Computed values

We ran r2SCAN on HSE06 geometries on a Ge atom occupying a Zr lattice site neighboring a Mg atom occupying a Zr lattice site in baddeleyite (zirconium(IV) oxide) (q = -1, S = 1/2, approximately C1 symmetry) (remark: this charge is never the stable one) and found that its spin population summed over all Ge atoms is -0.01 electrons, its spin population summed over all Mg atoms is 0.00 electrons, its spin population summed over all O atoms is 1.03 electrons and its spin population summed over all Zr atoms is -0.02 electrons.